Calculated properties

One impact of a neutral 15 eV Ar atom on Si(100)-(2×1), with one F on each dimer atom (incident along the normal, on a line that passes 1.31 Å from Si 2.5 Å below the top and 0.63 Å from Si 3.9 Å below the top, slab at 0 K, depths below the host's highest atom, negative above it) was studied in r2SCAN molecular dynamics (remark: one trajectory, not a mean), where its instantaneous depth of the bombarding particle 265.6 fs into the trajectory equals -3.28 Å. One impact of a neutral 15 eV Ar atom on adsorbate-free W(110) (incident along the normal, aimed at a point 0.1 Å from the highest W atom, on a line that passes 0.10 Å from W at the top and 1.48 Å from W 2.1 Å below the top, slab at 0 K, depths below the host's highest atom, negative above it) was studied in r2SCAN molecular dynamics (remark: one trajectory, not a mean), where its instantaneous depth of the bombarding particle 1.3 fs into the trajectory equals -4.29 Å, its instantaneous depth of the bombarding particle 8.9 fs into the trajectory equals -3.64 Å, its instantaneous depth of the bombarding particle 16.6 fs into the trajectory equals -2.99 Å, its instantaneous depth of the bombarding particle 24.3 fs into the trajectory equals -2.34 Å, its instantaneous depth of the bombarding particle 34.8 fs into the trajectory equals -1.63 Å and its instantaneous depth of the bombarding particle 36.4 fs into the trajectory equals -1.60 Å. One impact of a neutral 25 eV Cl atom on adsorbate-free Cu(111) (incident along the normal, on a line that passes 0.71 Å from Cu at the top and 1.90 Å from Cu at the top, slab at 0 K, depths below the host's highest atom, negative above it) was studied in r2SCAN molecular dynamics (remark: one trajectory, not a mean), where its instantaneous depth of the bombarding particle 0.7 fs into the trajectory equals -3.21 Å, its instantaneous depth of the bombarding particle 5.9 fs into the trajectory equals -2.58 Å, its instantaneous depth of the bombarding particle 11 fs into the trajectory equals -1.95 Å, its instantaneous depth of the bombarding particle 16.3 fs into the trajectory equals -1.32 Å, its instantaneous depth of the bombarding particle 19.1 fs into the trajectory equals -1.07 Å and its instantaneous depth of the bombarding particle 25.6 fs into the trajectory equals -0.84 Å. Within r2SCAN molecular dynamics, one impact of a neutral 25 eV Ar atom on clean monoclinic HfO2(-111) surface (incident along the normal, on a line that passes 0.83 Å from O 1.0 Å below the top and 1.46 Å from Hf 1.5 Å below the top, slab at 0 K, depths below the host's highest atom, negative above it) (remark: one trajectory, not a mean) is found to have an instantaneous depth of the bombarding particle 37.7 fs into the trajectory of 0.40 Å, an instantaneous depth of the bombarding particle 53.6 fs into the trajectory of 0.29 Å, an instantaneous depth of the bombarding particle 78.8 fs into the trajectory of -0.27 Å, an instantaneous depth of the bombarding particle 102.8 fs into the trajectory of -0.94 Å, an instantaneous depth of the bombarding particle 144.8 fs into the trajectory of -2.16 Å and an instantaneous depth of the bombarding particle 165.8 fs into the trajectory of -2.78 Å.